AlH2F(ads) → AlHF(ads) + H(ads) on the Mo(110) surface by harmonic transition-state theory on RPBE//rev-vdW-DF2 => log10 of the forward rate constant in s⁻¹ at 200 °C 12.6, log10 of the forward rate constant in s⁻¹ at 300 °C 12.6, log10 of the forward rate constant in s⁻¹ at 400 °C 12.7, log10 of the reverse rate constant in s⁻¹ at 300 °C, per site at unit coverages 11.3, log10 of the reaction probability per gas-surface collision at 300 °C 0.0